Computed values

gas-phase ion-pair formation e⁻ + NMe3 → NMe2⁺ (rearranged) + CH3⁻ + e⁻, parent molecule: trimethylamine by B2GP-PLYP-D3(BJ)//ωB97X-D3(BJ) (remark: not checked against measurements) -> thermochemical threshold energy at 0 K 8.98 eV
gas-phase ion-pair formation e⁻ + ScCl2(OSiMe3) → ScCl(OSiMe3)⁺ (rearranged) + Cl⁻ + e⁻ by r2SCAN-D4//ωB97X-D3(BJ) (remark: not checked against measurements) -> thermochemical threshold energy at 0 K 7.66 eV
gas-phase dissociative electron attachment e⁻ + ScCl2(OiPr) → ScCl2 + OiPr⁻ by CCSD(T)//ωB97X-D3(BJ) (remark: not checked against measurements) -> thermochemical threshold energy at 0 K 3.80 eV
the gas-phase dissociative electron attachment e⁻ + Fe(iPr-amd)2 → Fe(iPr-amd) + iPr-amd⁻, iPr-amd: N,N'-diisopropylacetamidinato by ωB97M-V//ωB97X-D3(BJ) (remark: not checked against measurements; a ground state's spin is unsure) -> thermochemical threshold energy at 0 K 2.55 eV
gas-phase dissociative ionization e⁻ + Ti(NH2)2(NMe2) → Ti(NH2)2 + NMe2⁺ (rearranged) + 2 e⁻ by ωB97M-V//ωB97X-D3(BJ) (remark: not checked against measurements) -> thermochemical threshold energy at 0 K 9.29 eV
gas-phase dissociative electron attachment e⁻ + SbCl2(NEtMe) → SbCl(NEtMe) + Cl⁻ by PBE0-D3(BJ)//ωB97X-D3(BJ) (remark: not checked against measurements) -> thermochemical threshold energy at 0 K -0.03 eV
the gas-phase dissociative ionization e⁻ + SeCl(NHtBu) → Se(NHtBu) + Cl⁺ + 2 e⁻ by B2GP-PLYP-D3(BJ)//ωB97X-D3(BJ) (remark: not checked against measurements) -> thermochemical threshold energy at 0 K 15.36 eV
gas-phase dissociative ionization e⁻ + Te(NMe2) → Te + NMe2⁺ (rearranged) + 2 e⁻ by PBE0-D3(BJ)//ωB97X-D3(BJ) (remark: not checked against measurements) -> thermochemical threshold energy at 0 K 7.77 eV